{"formula": "Sn2SSe3", "sg": "P2/m", "case": "P substituting for S, 1 in 4", "xc": "LDA", "remark": "doubtful: it includes the strain energy of another functional's geometry", "substitutional energy [eV]": 2.1}